Simulation summary

* rutile IrO2, (110) in-plane biaxial strain of -1.2%: r2SCAN meta-GGA strain perpendicular to the (110) plane 0.669 %